Computed values

With r2SCAN on r2SCAN+rVV10 geometries, we obtain for a C atom (bonded to 3 H and O) of intact adsorbed SiMe3(OMe) on HfO2(-111) (monoclinic, clean surface) (coverage 0.76 per nm²) a Bader effective charge of carbon in the ground state of 0.42 e, a C Bader charge (core-hole state, incl. hole charge) of -0.62 e and an adsorbate's uptake of Bader electrons in response to core ionisation (overstates the charge transfer) of 0.11.
With r2SCAN on r2SCAN+rVV10 geometries, we obtain for a C atom (bonded to 3 H and C; one of 6 alike) of intact adsorbed W(NtBu)2(NMe2)2 on pristine Cu(111) (coverage 0.67 per nm²) (remark: the hole is probably overscreened in this small cell; a charge-transfer final state, so the main line may lie higher) a C Bader charge (core-hole state, incl. hole charge) of -1.10 e and an adsorbate's uptake of Bader electrons in response to core ionisation (overstates the charge transfer) of 0.57.